First-principles data

| compound | space group | system | functional | remark | result |
|---|---|---|---|---|---|
| plumbic oxide | Pnnm | (100) face, 12.5 Å film | HSEsol+SOC | - | ionization energy 8.60 eV |
| TiHfZr7 | P-6m2 | - | PBEsol+DMFT | - | largest lasting moment of a d shell in the paramagnet 0.243 μB; largest instantaneous moment of a d shell 1.626 μB; mass enhancement of the quasiparticles 1.063 |
| LaNi4Zn8 | C2/m | Mg substituting for Zn (10-fold site), 1 in 16 | r²SCAN | - | lattice constant a 10.02 Å; lattice constant b 8.623 Å; lattice constant c 5.017 Å; mean distance from the doped site to its 10 nearest neighbours 2.683 Å; change in volume per atom 1.383 % |
| ScZn2Ge | P4/mmm | - | r2SCAN+SOC | - | density of states within about 0.4 eV of the Fermi level 0.282 states/eV per atom |
| Ca4MnHgO6 | C2/m | - | TASK | - | electron effective mass 0.63 electron masses |
| Rb3HCl2 | P-3m1 | - | GGA-PBEsol | without LO-TO splitting | highest zone-center phonon 584 cm⁻¹ |
| ordered CdS0.75Te0.25 | Cm | - | TM | doubtful: the gap is so narrow that the bands may be crossed or inverted | calculated band gap 0.02 eV |
| InGaAlP3 | Cc | (010) surface, 11.9 Å film | GGA-PBEsol | - | surface energy 0.88 J/m² |
| CaFeGe2O6 | C2/c | (001) surface, 10.4 Å film | r²SCAN | - | ionization energy 3.34 eV |
| Ti6VCrMn8 | I4/mmm | - | HSE | doubtful: it includes the strain energy of another functional's geometry | formation energy 0.65 eV per atom |
| Pt3Cu2Al3 | P4mm | neutral Al-on-Cu antisite (next to 8 Al and 4 Pt), 32-atom cell, from the pure elements | TM | doubtful: it includes the strain energy of another functional's geometry | formation energy -0.59 eV |
| Ca2HgBr6 | C2/m | two-dimensional crystal, 4 layers | r2SCAN+D3(BJ) | - | mean distance to the nearest neighbour 2.862 Å; height between the outermost atoms 22.15 Å; mean spacing of the layers 6.304 Å |